When BiIn2P(110) (space group I-42d, #122) (film 4.5 angstroms in thickness) is calculated with evGW0@r²SCAN, the computed lowest direct bandgap is 2.953 eV.
We ran r²SCAN+SOC on the (110) surface plane of MgScAu2 intermetallic (space group Fm-3m, #225) (film 9.3 angstroms in thickness) and found that its work function φ is 3.8 eV.
When the (111) surface plane of PdIn2 intermetallic (space group Fm-3m, #225) (film 11.0 angstroms in thickness) is calculated with HISS, the work function φ is 4.0 eV.
We ran TM on the point defect V_Sn^× in SnSi6 (tin silicide) (space group C2/m, #12) (Sn-rich limit, 42-atom supercell) (remark: doubtful: it includes the strain energy of another functional's geometry) and found that its formation enthalpy is 1.9 eV.
When the point defect V_S^× (site 1 of 2) in In3SSeTe (space group P3m1, #156) (36 atoms/cell) is calculated with HSEsol, the computed max. energy gap near EF is 0.594 eV and the computed E_gap (HOMO-LUMO) is 0.594 eV.
We ran HSE on ZrTiPd6 (space group P63/mmc) and found that its formation energy from the elements is -0.9 eV per atom.
We ran GGA-PBEsol on a (001) film of Ag8Cu (about 11 Å thick ({311} on the underlying cubic axes), with Zn for the outermost Ag) and found that its work function φ is 4.3 eV.
We ran DFT-LDA on the point defect Re_In in corundum-type indium sesquioxide (substitution level 1/16) (remark: doubtful: the moment doesn't fit the electron count, so bands are partly filled on this k-mesh) and found that its net magnetic moment of the simulation cell (spin only) is 2.939 Bohr magnetons and its largest local magnetic moment (spin contribution) is 1.354 Bohr magnetons.
When a neutral In vacancy in PtInF6 (space group P-1) (32-atom cell) is calculated with DFT-LDA, the N(E) within ~0.4 eV of EF is 0.230 states/eV per atom.
We ran GGA-PBEsol on the point defect In_Si in C2SiTi (space group P63mc, #186) (substitution level 1/8) and found that its substitution energy is 3.2 eV.
We ran GGA-PBEsol on the point defect Bi_Te in Ag2GeTe4Zn (space group I-4, #82) (substitution level 1/16) and found that its computed E_gap (HOMO-LUMO) is 0.000 eV.
We ran GGA-PBEsol on Si3C2Ge (space group C222) and found that its N(E) within ~0.4 eV of EF is 0.123 states/eV per atom.
We ran r²SCAN on Sc3RhCo2 (space group P4/mmm) and found that its average volume per atom is 16 Å^3/atom.
We ran GGA-PBEsol on Mn2O6SbV(010) (space group P21/c, #14) (film 5.4 angstroms in thickness) (remark: not the ground state) and found that its ionisation energy is 5.2 eV.
When the (110) surface plane of Mg2PdBi intermetallic (space group P4/mmm, #123) (film 9.3 angstroms in thickness) is calculated with DFT-LDA (remark: doubtful), the N(E) within ~0.2 eV of EF is 0.520 states/eV per atom.
We ran PBEsol+DMFT on V4Ni2P3 (vanadium nickel phosphide) (space group Amm2, #38) and found that its maximum long-time d-shell magnetic moment in the paramagnetic phase is 0.308 Bohr magnetons, its max. instantaneous d moment is 1.896 Bohr magnetons and its quasiparticle mass enhancement is 1.321.